DFT (r2SCAN) run on Ge1 Rh4 Ti1 Zn2 [P4/mmm, no. 123] finished: cell volume per atom = 14 Å3/atom
PET-OMat-S (machine-learned potential) run on C1 Hf1 N3 Ti3 [P4/mmm, no. 123], uniaxial strain ∥ [110]: +1.5% finished: cell volume per atom = 10 Å3/atom